First-principles data

r²SCAN predicts that Hf<sub>4</sub>ZnC<sub>2</sub> (space group #63) has a mean Bader basin volume (Hf) of 14.4 Å³, a mean Bader basin volume (Zn) of 22.6 Å³ and a mean Bader basin volume (C) of 14.7 Å³.
r²SCAN predicts that HfTaB3 (space group Cmcm) has a mean Bader basin volume (Hf) of 11.1 Å³, a mean Bader basin volume (Ta) of 13.2 Å³ and a mean Bader basin volume (B) of 9.2 Å³.
r²SCAN predicts that Mg2Zr4Ti (space group Cmmm) has a mean Bader basin volume (Mg) of 20.1 Å³, a mean Bader basin volume (Zr) of 25.4 Å³ and a mean Bader basin volume (Ti) of 18.7 Å³.
r²SCAN predicts that Ti<sub>2</sub>Pt<sub>9</sub>Sb (space group #123) has a mean Bader basin volume (Ti) of 8.8 Å³, a mean Bader basin volume (Pt) of 17.1 Å³ and a mean Bader basin volume (Sb) of 15.8 Å³.
r²SCAN+rVV10 predicts that TlPSeS<sub>2</sub> (space group #71) has a mean Bader basin volume (Tl) of 29.6 Å³, a mean Bader basin volume (P) of 11.6 Å³, a mean Bader basin volume (Se) of 27.0 Å³ and a mean Bader basin volume (S) of 28.9 Å³.
r²SCAN gives Ti<sub>2</sub>PtN (space group #166) a mean Bader basin volume (Ti) of 8.9 Å³, a mean Bader basin volume (Pt) of 21.9 Å³ and a mean Bader basin volume (N) of 10.9 Å³.
r²SCAN predicts that CaAu<sub>2</sub>Ga<sub>4</sub> (space group #62) has a mean Bader basin volume (Ca) of 13.4 Å³, a mean Bader basin volume (Au) of 25.1 Å³ and a mean Bader basin volume (Ga) of 16.9 Å³.
r²SCAN predicts that Ce5YN6 (space group C2/m) has a mean Bader basin volume (Ce) of 18.0 Å³, a mean Bader basin volume (Y) of 13.7 Å³ and a mean Bader basin volume (N) of 14.9 Å³.
r²SCAN+rVV10 gives Nd<sub>3</sub>CuGeSe<sub>7</sub> (space group #173) a mean Bader basin volume (Nd) of 19.6 Å³, a mean Bader basin volume (Cu) of 14.5 Å³, a mean Bader basin volume (Ge) of 14.4 Å³ and a mean Bader basin volume (Se) of 29.5 Å³.
r²SCAN+rVV10 predicts that C10H8CdClN3S (space group P-1) has a mean Bader basin volume (Cd) of 15.7 Å³, a mean Bader basin volume (C) of 10.3 Å³, a mean Bader basin volume (N) of 16.0 Å³, a mean Bader basin volume (H) of 5.9 Å³, a mean Bader basin volume (S) of 28.0 Å³ and a mean Bader basin volume (Cl) of 32.3 Å³.
r²SCAN predicts that Sr<sub>4</sub>PdGa (space group #15) has a mean Bader basin volume (Sr) of 28.0 Å³, a mean Bader basin volume (Pd) of 44.7 Å³ and a mean Bader basin volume (Ga) of 63.5 Å³.
r²SCAN+rVV10 predicts that LiTlSn2Br6 (space group R3) has a mean Bader basin volume (Li) of 4.1 Å³, a mean Bader basin volume (Tl) of 32.9 Å³, a mean Bader basin volume (Sn) of 24.0 Å³ and a mean Bader basin volume (Br) of 39.6 Å³.
r²SCAN+rVV10 predicts that Rb<sub>2</sub>CaI<sub>2</sub>Br<sub>2</sub> (space group #139) has a mean Bader basin volume (Rb) of 31.4 Å³, a mean Bader basin volume (Ca) of 13.2 Å³, a mean Bader basin volume (I) of 62.2 Å³ and a mean Bader basin volume (Br) of 39.9 Å³.
r²SCAN predicts that Ta<sub>4</sub>MoAs<sub>4</sub> (space group #87) has a mean Bader basin volume (Ta) of 14.7 Å³, a mean Bader basin volume (Mo) of 15.9 Å³ and a mean Bader basin volume (As) of 22.4 Å³.
r²SCAN predicts that Sc8PtIn3 (space group P63mc) has a mean Bader basin volume (Sc) of 13.7 Å³, a mean Bader basin volume (Pt) of 39.7 Å³ and a mean Bader basin volume (In) of 40.1 Å³.
r²SCAN+rVV10 predicts that Ca<sub>3</sub>GdSb<sub>3</sub> (space group #9) has a mean Bader basin volume (Ca) of 15.2 Å³, a mean Bader basin volume (Gd) of 20.3 Å³ and a mean Bader basin volume (Sb) of 47.2 Å³.
r²SCAN+rVV10 gives NaV<sub>5</sub>Te<sub>8</sub> (space group #8) a mean Bader basin volume (Na) of 11.8 Å³, a mean Bader basin volume (V) of 12.1 Å³ and a mean Bader basin volume (Te) of 36.1 Å³.
r²SCAN gives lanthanum dioxide carbonate (space group #15) a mean Bader basin volume (La) of 18.6 Å³, a mean Bader basin volume (C) of 3.0 Å³ and a mean Bader basin volume (O) of 14.9 Å³.
r²SCAN predicts that LaCu<sub>2</sub>SnSb (space group #129) has a mean Bader basin volume (La) of 23.3 Å³, a mean Bader basin volume (Cu) of 16.0 Å³, a mean Bader basin volume (Sn) of 24.5 Å³ and a mean Bader basin volume (Sb) of 27.9 Å³.
r²SCAN predicts that CuSnO(AsO<sub>4</sub>) (space group #15) has a mean Bader basin volume (Cu) of 13.8 Å³, a mean Bader basin volume (Sn) of 9.9 Å³, a mean Bader basin volume (As) of 8.3 Å³ and a mean Bader basin volume (O) of 14.7 Å³.
r²SCAN gives Ag2AuZn8 (space group C2/m) a mean Bader basin volume (Ag) of 19.3 Å³, a mean Bader basin volume (Au) of 23.2 Å³ and a mean Bader basin volume (Zn) of 14.4 Å³.
r²SCAN predicts that CaPb<sub>3</sub> (space group #221) has a mean Bader basin volume (Ca) of 15.7 Å³ and a mean Bader basin volume (Pb) of 34.3 Å³.
r²SCAN+rVV10 predicts that GdPoAt (space group #59) has a mean Bader basin volume (Gd) of 19.4 Å³, a mean Bader basin volume (Po) of 49.6 Å³ and a mean Bader basin volume (At) of 54.4 Å³.
r²SCAN gives Pd<sub>13</sub>P<sub>2</sub> (space group #2) a mean Bader basin volume (Pd) of 15.8 Å³ and a mean Bader basin volume (P) of 10.9 Å³.
r²SCAN predicts that Y<sub>2</sub>RhZn (space group #38) has a mean Bader basin volume (Y) of 17.2 Å³, a mean Bader basin volume (Rh) of 30.3 Å³ and a mean Bader basin volume (Zn) of 24.3 Å³.
r²SCAN gives Ca<sub>3</sub>Fe<sub>2</sub>Ge<sub>4</sub> (space group #12) a mean Bader basin volume (Ca) of 14.2 Å³, a mean Bader basin volume (Fe) of 15.9 Å³ and a mean Bader basin volume (Ge) of 27.8 Å³.
r²SCAN predicts that La2ZnGe2 (space group C2/m) has a mean Bader basin volume (La) of 24.4 Å³, a mean Bader basin volume (Zn) of 19.3 Å³ and a mean Bader basin volume (Ge) of 28.2 Å³.
r²SCAN+rVV10 gives Ba<sub>4</sub>AgI<sub>2</sub>Br (space group #10) a mean Bader basin volume (Ag) of 51.0 Å³, a mean Bader basin volume (Ba) of 32.3 Å³, a mean Bader basin volume (I) of 52.3 Å³ and a mean Bader basin volume (Br) of 40.0 Å³.
r²SCAN gives Sr<sub>3</sub>Au<sub>2</sub>Ga<sub>3</sub> (space group #63) a mean Bader basin volume (Sr) of 20.8 Å³, a mean Bader basin volume (Au) of 33.4 Å³ and a mean Bader basin volume (Ga) of 28.8 Å³.
r²SCAN gives TlPd2F8 (space group C2/c) a mean Bader basin volume (Tl) of 16.3 Å³, a mean Bader basin volume (Pd) of 13.0 Å³ and a mean Bader basin volume (F) of 14.6 Å³.
r²SCAN gives Ti<sub>3</sub>NbPd<sub>2</sub> (space group #123) a mean Bader basin volume (Ti) of 11.1 Å³, a mean Bader basin volume (Nb) of 20.7 Å³ and a mean Bader basin volume (Pd) of 21.4 Å³.
r²SCAN predicts that AuHfN (space group R-3m) has a mean Bader basin volume (Au) of 24.6 Å³, a mean Bader basin volume (Hf) of 11.4 Å³ and a mean Bader basin volume (N) of 13.0 Å³.